First-principles data

Crystal & Symmetry & Theory & Volume [Å³ per atom] \\
\hline
Co$_2$AgCu$_2$Al$_5$ & Cm & r²SCAN & 13.7 \\
YPd$_2$Cu & Fmmm & SevenNet-l3i5 (machine-learned potential) & 17.6 \\
BaCuSi & P4/nmm & PBEsol & 26.9 \\
cobalt phosphoselenide (CoPSe) & Pbca & r²SCAN & 14.7 \\
LuScMn$_4$C$_4$ & F222 & r2SCAN+rVV10 & 10.7 \\
CuGa$_4$ & P3$_1$21 & r2SCAN+rVV10 & 16.4 \\
disodium cyanamide (Na$_2$CN$_2$) & C2/m & HSE12s & 13.0 \\
CaAuAgIn & F-43m & PET-OMAD-S (machine-learned potential) & 20.5 \\
HfTeSe4 & C2/m & optB88-vdW & 27.3 \\
Al$_5$P$_3$AsSb & R3m & MACE-MPA-0 (machine-learned potential) & 22.7 \\
Cu2HgGeS2Se2 & P1 & MACE-MPA-0 (machine-learned potential) & 22.3 \\
SrCa$_3$S$_2$Cl$_4$ & Pm & rVV10 & 26.7 \\